Computed values

r2SCAN+rVV10 gives antipolar Pbca-HfO2 with 12.5% of the host cations replaced by yttrium and 3.12% of the oxygen sites left vacant to compensate (film constrained in plane to the (001) net of the polar phase, biaxially strained by 0%, own lowest-energy orientation, alloy modeled by one Hf28Y4O62 SQS) an effective coordination number of Y of 6.7, a mean bond length of Y of 2.283 Å, an effective coordination number of Hf of 6.6, a mean bond length of Hf of 2.127 Å, an effective coordination number of O of 3.4 and a mean bond length of O of 2.138 Å.